compound, space group, functional, result
Sc₄Sb₃ (scandium antimonide), "C2/m, #12", DFT (r2SCAN), mean Bader atomic volume of scandium 13.6 Å3; mean Bader atomic volume of antimony 40.2 Å3
intermetallic ScAuAl, "P6̄2m, #189", DFT (r2SCAN), mean Bader effective charge QB of Sc 1.63 e; mean Bader effective charge QB of Au -2.98 e; mean Bader effective charge QB of Al 1.35 e